Computed values

formula; system; theory; remark; result
isolated Re atom on W(110) with a (2×1) O superstructure (1/2 ML, triply coordinated hollow sites); including any reaction with the surface; r²SCAN+rVV10; "this method missed its lab check; it reacts with the surface, and a lower structure may well be missing"; E_b = E_slab + E_atom − E_slab+atom 4.75 eV
amorphous In-Zn oxide (In:Zn = 5:1); "O atom (bonded to 4 In; 3.43 Å from the defect) at an O vacancy holding one H (charge -1; as H on metal; the missing O was bonded to 3 In; nearest metals In at 1.7 Å, In at 1.9 Å, In at 2.3 Å, Zn at 3.0 Å and In at 3.8 Å)"; HSE06 on r²SCAN geometries; "such values missed their lab check; a learned potential made the glass; it may ionize in a larger cell; metals trap two of the electrons, and in HSE06 such forms are almost never as stable as charge +1"; ¹⁷O quadrupolar coupling constant C_Q 1.67 MHz